Computed values

[rev-vdW-DF2] reaction Al(CH3CH(CH2)CH3)2(CH3)* → Al(CH3CH(CH2)CH3)(CH3)* + CH3CH(CH2)CH3* on Al-terminated Al3Ta(110) (remark: this method missed its lab check; a bond is so stretched that an adsorbate may be little more than its pieces; the saddle has no imaginary mode on a rigid slab; the path may not begin at the reactant's pose): activation barrier from the adsorbed reactant = 0.34 eV